1. Sr8Cr7WO32 (P1): DFT (r2SCAN) bulk modulus 61 GPa
2. MgAg$_{3}$Al (P2$_{1}$/c, #14): DFT (r2SCAN) net magnetic moment μ 0.00 μ_B/atom